Tl₂Cu₃O₄ [I4/mmm, no. 139]
functional: the learned potential PET-MAD, at its own relaxed structure and not DFT's
V0 (MLIP-relaxed structure): 16.94 A^3/atom
formation energy from a machine learning potential at its own optimized geometries: -0.652 eV atom⁻¹
ML-potential decomposition energy (negative if stable, all structures relaxed with the same potential): 52 meV per atom